Simulation summary

When CrFO4S (space group #15) (at 300 K) is calculated with r2SCAN+U, the lattice thermal conductivity is 6.1 W/(m K), the isotopically pure lattice thermal conductivity is 6.1 W/(m K), the lattice thermal conductivity in 100 nm grains is 4.3 W/(m K), the lattice thermal diffusivity is 2.6 mm²/s, the isochoric heat capacity is 2.37 MJ/(m³ K) and the heat capacity weighted anharmonic linewidth percent of frequency is 2.3.
When ZnNiFe4O8 (space group R3m) (at 300 K) is calculated with r2SCAN+U, the lattice thermal conductivity is 5.7 W/(m K), the isotopically pure lattice thermal conductivity is 5.7 W/(m K), the lattice thermal conductivity in 100 nm grains is 4.0 W/(m K), the lattice thermal diffusivity is 1.9 mm²/s, the isochoric heat capacity is 3.00 MJ/(m³ K) and the heat capacity weighted anharmonic linewidth percent of frequency is 2.8.
We ran r2SCAN on Cu2O4Y (space group #15) (at 600 K) and found that its lattice thermal conductivity is 8.5 W/(m K), its isotopically pure lattice thermal conductivity is 8.5 W/(m K), its lattice thermal conductivity in 100 nm grains is 6.0 W/(m K), its lattice thermal diffusivity is 2.4 mm²/s, its isochoric heat capacity is 3.56 MJ/(m³ K) and its heat capacity weighted anharmonic linewidth percent of frequency is 2.1.
When AlHoO3 (space group #62) (at 600 K) is calculated with r2SCAN, the lattice thermal conductivity is 5.4 W/(m K), the isotopically pure lattice thermal conductivity is 5.5 W/(m K), the lattice thermal conductivity in 100 nm grains is 4.1 W/(m K), the lattice thermal diffusivity is 1.4 mm²/s, the isochoric heat capacity is 3.76 MJ/(m³ K) and the heat capacity weighted anharmonic linewidth percent of frequency is 3.3.
We ran r2SCAN on CsLuO8W2 (space group #13) (at 600 K) and found that its lattice thermal conductivity (a) is 0.53 W/(m K), its lattice thermal conductivity (b) is 1.3 W/(m K) and its lattice thermal conductivity (c) is 1.9 W/(m K).
When AgInSe4Si (space group #82) (at 600 K) is calculated with r2SCAN+rVV10, the lattice thermal conductivity is 0.70 W/(m K), the isotopically pure lattice thermal conductivity is 0.70 W/(m K), the lattice thermal conductivity in 100 nm grains is 0.56 W/(m K), the lattice thermal diffusivity is 0.46 mm²/s, the isochoric heat capacity is 1.51 MJ/(m³ K) and the heat capacity weighted anharmonic linewidth percent of frequency is 6.5.
We ran r2SCAN on orthorhombic AlO3Sm (at 300 K) and found that its lattice thermal conductivity is 8.7 W/(m K), its isotopically pure lattice thermal conductivity is 8.8 W/(m K), its lattice thermal conductivity in 100 nm grains is 5.5 W/(m K), its lattice thermal diffusivity is 3.0 mm²/s, its isochoric heat capacity is 2.91 MJ/(m³ K) and its heat capacity weighted anharmonic linewidth percent of frequency is 1.9.
When K2MgSn2S6 (space group C2/m) (at 300 K) is calculated with r2SCAN+rVV10, the lattice thermal conductivity (a) is 2.9 W/(m K), the lattice thermal conductivity (b) is 2.5 W/(m K) and the lattice thermal conductivity (c) is 1.4 W/(m K).
When BeS2Zn (space group #31) (at 600 K) is calculated with r2SCAN, the lattice thermal conductivity (a) is 10 W/(m K), the lattice thermal conductivity (b) is 7.6 W/(m K) and the lattice thermal conductivity (c) is 7.9 W/(m K).
When Pr2O2Te (space group I4/mmm) (at 300 K) is calculated with r2SCAN, the lattice thermal conductivity (a) is 9.3 W/(m K), the lattice thermal conductivity (b) is 9.3 W/(m K) and the lattice thermal conductivity (c) is 3.4 W/(m K).
We ran r2SCAN on Mg3WN3 (space group Cmcm) (at 300 K) and found that its lattice thermal conductivity (a) is 11 W/(m K), its lattice thermal conductivity (b) is 12 W/(m K) and its lattice thermal conductivity (c) is 11 W/(m K).
When AlIr2O12Sr6 (space group #12) (at 600 K) is calculated with r2SCAN, the lattice thermal conductivity (a) is 1.7 W/(m K), the lattice thermal conductivity (b) is 2.2 W/(m K) and the lattice thermal conductivity (c) is 1.8 W/(m K).